First-principles data

| compound | functional | remark | reaction enthalpy at 298 K [kJ/mol] |
|---|---|---|---|
| gas-phase reaction CH2CHCHCH2 → CH2CHCCH + H2 | RPBE//PBE0-D3(BJ) | not checked against measurements | 169.4 |